Calculated properties

According to r²SCAN, Zn2SnGeN4 (#31) has a bulk modulus K of 169 GPa.
At the HSE06 with spin–orbit coupling level, the Ga0.75Al0.25As/GaSb0.125As0.875 interface, (001) orientation, at the in-plane lattice constant of GaAs shows a CBO (GaSb0.125As0.875 − Ga0.75Al0.25As) of -0.205 eV, a VBO (Ga0.75Al0.25As − GaSb0.125As0.875) of -0.362 eV, a calculated energy gap of Ga0.75Al0.25As of 1.62 eV and a calculated energy gap of GaSb0.125As0.875 of 1.06 eV.
At the r2SCAN+rVV10 with HSE06 band edges level, the orthorhombic Y3Ge4 (001)/hexagonal GaN (10-10) interface (remark: this method failed a lab check: a barrier's change between two metals on one substrate) shows an n-type barrier height of 0.874 eV and a p-type barrier height of 2.33 eV.
According to r2SCAN+rVV10, cubic Na2S (110)/rhombohedral CdCN2 (11-20) has a work of separation of 0.724 J m-2, a minimum atom–atom distance between film and substrate of 2.39 Å and an interfacial dipole energy of -0.552 eV.
According to GGA-PBEsol, Hf2PtBe3 (#194) has a formation energy from the elements of -0.49 eV/atom.
According to HSE06 with spin–orbit coupling, In0.5625Ga0.4375As/In0.3125Ga0.6875As on InP(001) has a CBO (In0.3125Ga0.6875As − In0.5625Ga0.4375As) of 0.0465 eV, a VBO (In0.5625Ga0.4375As − In0.3125Ga0.6875As) of -0.0585 eV, a calculated energy gap of In0.5625Ga0.4375As of 0.601 eV and a calculated energy gap of In0.3125Ga0.6875As of 0.589 eV.
According to r2SCAN+rVV10, Pm-3m Ca3PN(100) on I4/mmm Sr4P2O(001) has a work of separation of 1.03 J m-2, a minimum atom–atom distance between film and substrate of 2.33 Å and an interfacial dipole energy of 0.721 eV.
At the a dielectric-dependent hybrid with spin–orbit coupling level, the BiAlO3/NaSbO3 interface, (001) orientation, at the in-plane lattice constant of CaTiO3 shows a VBO (BiAlO3 − NaSbO3) of 1.82 eV, a calculated energy gap of BiAlO3 of 2.74 eV and a calculated energy gap of NaSbO3 of 3.93 eV.
According to r2SCAN+rVV10 with HSE06 band edges, Ir (111) on top of CaTiO3 (100) (orthorhombic perovskite structure) has an n-type barrier height of 0.567 eV.
According to r2SCAN+rVV10, a SiH/BiOI van der Waals heterostructure has an interfacial binding energy (E_b) of 7.88 meV/Å², a separation between the two sheets of 2.89 Å and an interface dipole potential step of 0.0246 eV.
According to r2SCAN+rVV10, cubic SrF2 (110)/tetragonal ZnGa2Te4 (001), lattice match 2 has a work of separation of 0.535 J m-2, a minimum atom–atom distance between film and substrate of 1.90 Å and an interfacial dipole energy of -2.33 eV.
According to r²SCAN, La3Ti4O12 (#62) has a cell volume per atom of 12.3 Å^3/atom.